DFT results

We ran PET-MAD-S 1.6 (machine-learned potential) on ordered Sn0.5Ge0.25Si0.25 [#25] and found that its shear modulus (VRH average) is 28.71 GPa, its VRH Young's modulus is 73.06 GPa, its Poisson's ratio ν_H in the Hill approximation is 0.272 and its H_V (empirical estimate) is 4.335 GPa.
When ordered Zn0.5Cd0.5S0.75Se0.25 [#8] is calculated with PET-OMAD-S (machine-learned potential), the shear modulus (VRH average) is 22.80 GPa, the VRH Young's modulus is 61.05 GPa, the max. Γ phonon freq. (computed cell) is 302.4 cm⁻¹ and the mixing energy relative to Zn4S3Se and Cd4S3Se in the Cm structure is 25.01 meV/atom.